First-principles data

1. freestanding (110)-oriented HfO2 thin film 8 cation layers thick, cut from the ferroelectric orthorhombic Pca2_1 phase, c-axis polarization, 4 H2O added to each side of the slab, in-plane cell area 36 Å²: r2SCAN on r2SCAN+rVV10 geometries (remark: the same calculation in r2SCAN+rVV10 missed its lab check) γ_surf (mean of both faces, relative to the crystal and free H2O at 0 K) -0.67 J/m2, reaction energy per H2O taken up by the bare film (negative if exothermic) -1.421 eV
2. the aqueous cleavage of the Si-Si bond of SiH(SiH3)F-SiH3 (a cluster model of silicon) by OH⁻, 3 further explicit waters, etchant at 1 mol/L, an alternative to the lowest path found, associative path: ωB97M-V/SMD//B3LYP-D4 (remark: this method missed its lab check) Gibbs free energy barrier at 25 °C (largest rise from the reactants or any preceding minimum) 34.3 kJ mol⁻¹